First-principles data

Compound; Space group; Functional; Result
TaNiTe5; Cmcm, no. 63; r²SCAN+rVV10; maximum ρλ over the transport axes 119 ×10⁻¹⁶ Ω m²
Nb6VSn; Pm-3, no. 200; r2SCAN; volume per atom 18 Å^3/atom